{"formula": "(NH2 + H)/AlN(10-10) (one Al-NH2 bond per top Al, one N-H bond per top N)", "case": "surface N atom (bonded to 2 H and Al, and to Ti of the adsorbate; 0.1 Å above the adsorbate-free surface's top heavy atom; one of 2 alike) beside intact adsorbed TiCl4, surface coverage 1.08 nm⁻²", "xc": "HSE06 ΔSCF on r2SCAN+rVV10 geometries", "remark": "its lab check passed, but had no case like this", "EB(N 1s) (adsorbate-free surface E_vac = 0, calibrated to one experimental line) [eV]": 402.57, "N 1s BE shift from the substrate signal [eV]": 1.64}
{"formula": "amorphous HfO2 with 6.7 OH per nm²", "case": "N atom (in C6H16HfN2; bonded to 2 C and Hf; one of 2 alike) of the adsorbed product of the step O-H* + O-Hf(NEtMe)3* → (O)2Hf(NEtMe)2* + HNEtMe (earlier: Hf(NEtMe)4 binds at O-H and loses NEtMe as HNEtMe), coverage 0.84 per nm²", "xc": "PBEsol ΔSCF on r2SCAN+rVV10 geometries", "remark": "its lab check passed, but had no case like this; one small patch, and a learned potential made the glass; the product may have lower forms", "EB(N 1s) (adsorbate-free surface E_vac = 0, calibrated to one experimental line) [eV]": 401.96}